DFT results

Ru3Pt (Imm2), (100) surface, 8.1 Å film by r²SCAN+SOC (remark: doubtful: it includes the strain energy of another functional's geometry) → surface energy σ 3.09 J/m2
SnCuO2 (tin copper oxide) (P4mm, #99), substitutional Li impurity at the Cu site, 1 in 8 by rVV10 → unit-cell parameter a 3.886 angstrom, unit-cell edge length c 4.191 angstrom, mean dopant-site bond length (CN = 4) 2.056 angstrom, change in average atomic volume -2.168 %
GaAl2P2As (Imm2) by SevenNet-l3i5 (machine-learned potential) → E_f -0.54 eV per atom
manganese monoboride (MnB), (001)-oriented film, about 8 Å thick by DFT (r2SCAN) → density of states within about 0.2 eV of the Fermi energy 0.473 states/eV per atom, spin polarization near the Fermi level -18.85 %, largest local magnetic moment (spin contribution) 3.312 μ_B
Ru-Pt-Ni-Al compound Ru2Pt2NiAl5 (P4mm, #99) by MACE-MPA-0 (machine-learned potential) → lowest optical-branch frequency at the BZ center (negative for an imaginary mode) 54.35 cm-1
Li2TaO2 (lithium tantalum oxide) (P-3m1, #164) by SCAN → calculated E_g 0.00 eV
W4SeS7, sheet by DFT (r2SCAN) (remark: doubtful) → ionization potential (IP) 5.95 eV
3C-SiC (F-43m), (110) surface, 7.7 Å film, hydrogen-capped by DFT-PBEsol → surface energy referenced to the bulk and molecular H2 -0.032 J/m2
alpha-nickel monosulfide(10-10) surface (P63/mmc, #194), 8.8 Å film by vdW-DF-C09 → work function 5.29 eV
KMnS2 (potassium manganese sulfide) (C2/c, #15), (001) surface plane, 4.9 Å film by DFT-PBE → surface energy σ 0.51 J/m2
TaNbC (tantalum niobium carbide) (P3m1, #156), substitutional B impurity at the C site, 1 in 9 by DFT-PBEsol → density of states within about 0.4 eV of the Fermi energy 0.414 states/eV per atom
ordered Al0.5In0.5ScO3 (Cm, #8) by DFT-PBEsol → hole effective mass (harmonic mean over directions) 2.056 m0
VNbO4 (vanadium niobium oxide) (Imm2, #44), (100) surface plane, 8.0 Å film by PET-OMat-S (machine-learned potential) → surface energy σ 0.42 J/m2
ordered W0.5Mo0.5Se1.5Te0.5 (P3m1, #156), neutral Te on the Se site (site 3 of 3), 24-atom cell by DFT (LDA) → calculated max. energy gap near E_F 0.496 eV, calculated E_LUMO − E_HOMO 0.496 eV
P2SSi2 (Cmc21, #36), neutral missing Si atom, 30-atom cell, from the pure elements by DFT-PBEsol → energy of formation 2.97 eV
As2NiO4 (P42/mbc, #135), neutral missing As atom, 28-atom cell by DFT-PBEsol → total magnetization of the cell 7 μ_B, largest local magnetic moment (spin contribution) 1.589 μ_B